{"formula": "TaSc2LiN4", "sg": "No. 139", "case": "treated as non-magnetic", "xc": "DFT-r2SCAN", "bulk elastic modulus [GPa]": 217}